DFT results

1. the gas-phase dissociative electron attachment e⁻ + IrCp(C2H4) → IrCp⁻ + C2H4: PBE0-D3(BJ)//ωB97X-D3(BJ) (remark: not checked against measurements) thermodynamic energy threshold E<sub>thr</sub> at 0 K 1.92 eV